compound; system; method; remark; energy of the transition state relative to the neutral site alone and a free H atom [eV]
an O vacancy near the interface of orthorhombic HfO2(100) on amorphous SiO2; 5.0 Å into the amorphous SiO2 from interface 1, total charge 0, reaction: Si-Si + a free H atom → Si• + H-Si, or a bridge of H; hybrid DFT (HSE06); "one path at one site in one model; an end point may not be fully relaxed; may include a change elsewhere in the stack; more than one step, with one saddle converged; not checked against measurements"; 0.09